LAK on r2SCAN geometries run on low-density non-crystalline InGaZnO4 (mass density 5.24 g/cm³), Zn atom (bonded to 4 O at 1.94 to 2.06 Å) (the lower in coupling of 2 such), defect-free, melt-quenched sample 4 (remark: such values missed their lab check; a learned potential made the glass) finished: quadrupole coupling C_Q of ⁶⁷Zn = 12.3 MHz